[r2SCAN+U] Fe3NbV2(PO4)6 (R3): bulk modulus = 138 GPa
[r2SCAN] Sc2TaN3 (Pnma): bulk modulus = 263 GPa
[r2SCAN] CuInSeS (Cc): bulk modulus = 67 GPa
[r2SCAN] MgCu₃Al₂ intermetallic (P4/mmm, tetragonal): bulk modulus = 108 GPa
[r2SCAN] La₃Mg₇Sn₄ intermetallic (C2/m, monoclinic): bulk modulus = 51 GPa
[r2SCAN] scandium rhodium platinum silicide (Sc₂RhPt₃Si₄) (P4̄m2, tetragonal): bulk modulus = 180 GPa
[r2SCAN] TaFe₄ intermetallic (I4/m, tetragonal): bulk modulus = 181 GPa
[r2SCAN] ZrTi₄Cu intermetallic (P4/mmm, tetragonal): bulk modulus = 115 GPa
[r2SCAN] strontium palladium silicide (Sr₃Pd₄Si₄) (Immm, orthorhombic): bulk modulus = 86 GPa
[r2SCAN+U] Ti₂VO₆H (P2₁/c, monoclinic): bulk modulus = 170 GPa
[r2SCAN] ScRu4Ga3 (Pmmm): bulk modulus = 198 GPa
[r2SCAN] barium indium hafnium oxide (Ba₃InHf₂O₉) (P3̄m1, trigonal): bulk modulus = 145 GPa